Simulation summary

Calculations on Tl3In3GeBr8 in R-3m with r²SCAN+rVV10 yield a Bader partial charge averaged over Tl sites of 0.67 e, a Bader partial charge averaged over In sites of 0.73 e, a Bader partial charge averaged over Ge sites of 1.02 e and a Bader partial charge averaged over Br sites of -0.65 e.

Calculations on Ba6Bi6O17 in Immm with r2SCAN yield a Bader partial charge averaged over Ba sites of 1.60 e, a Bader partial charge averaged over Bi sites of 2.08 e and a Bader partial charge averaged over O sites of -1.30 e.

Calculations on CoTe2O5 in Pnma with r²SCAN+U yield a Bader partial charge averaged over Co sites of 1.45 e, a Bader partial charge averaged over Te sites of 2.40 e and a Bader partial charge averaged over O sites of -1.25 e.

Calculations on BiSr3O6 in P21/c with r2SCAN yield a Bader partial charge averaged over Sr sites of 1.62 e, a Bader partial charge averaged over Bi sites of 2.59 e and a Bader partial charge averaged over O sites of -1.24 e.

With r2SCAN, we obtain for Ti3LiN4 in Cmmm a Bader partial charge averaged over Li sites of 0.88 e, a Bader partial charge averaged over Ti sites of 1.99 e and a Bader partial charge averaged over N sites of -1.71 e.

Calculations on BiCu in Pmma with r²SCAN+rVV10 yield a Bader partial charge averaged over Cu sites of -0.08 e and a Bader partial charge averaged over Bi sites of 0.08 e.

With r2SCAN, we obtain for Sr2LaF7 in P3m1 a Bader partial charge averaged over Sr sites of 1.73 e, a Bader partial charge averaged over La sites of 2.39 e and a Bader partial charge averaged over F sites of -0.84 e.

Calculations on WPtCuO6 in Pc with r²SCAN+U yield a Bader partial charge averaged over Cu sites of 1.33 e, a Bader partial charge averaged over Pt sites of 1.76 e, a Bader partial charge averaged over W sites of 3.18 e and a Bader partial charge averaged over O sites of -1.05 e.

Calculations on FeSr2TlO5 in Cmc21 with r²SCAN+U yield a Bader partial charge averaged over Tl sites of 1.49 e, a Bader partial charge averaged over Sr sites of 1.60 e, a Bader partial charge averaged over Fe sites of 1.75 e and a Bader partial charge averaged over O sites of -1.29 e.

With r²SCAN+rVV10, we obtain for AuSCl5 in P21/c a Bader partial charge averaged over Au sites of 0.76 e, a Bader partial charge averaged over S sites of 0.63 e and a Bader partial charge averaged over Cl sites of -0.28 e.

Calculations on CoPTe in Pmn21 with r2SCAN yield a Bader partial charge averaged over Co sites of 0.20 e, a Bader partial charge averaged over P sites of -0.30 e and a Bader partial charge averaged over Te sites of 0.10 e.

With r2SCAN, we obtain for MnLa2N3 in P1 a Bader partial charge averaged over La sites of 1.81 e, a Bader partial charge averaged over Mn sites of 1.27 e and a Bader partial charge averaged over N sites of -1.63 e.